HSE06 hybrid DFT gives a Si dangling bond (three O back bonds) near the SiO2/Si(001) interface (model 3) (3.6 Å into the a-SiO2 from interface 2) (remark: one site in one model; one charge is only metastable; this method missed its lab check) a transition level above valence band of Si (0/-1) of 1.86 eV.